First-principles data

Crystal & Space group & Theory & Energy separation of the spin-split valence bands [meV] & Spin splitting of the conduction band [meV] & Conduction band spin splitting parameter αc [eV Å] \\
\hline
Pb₃PoO₄Br₂ & Amm2, orthorhombic & r2SCAN with spin–orbit coupling & 2 & 57 & 0.83 \\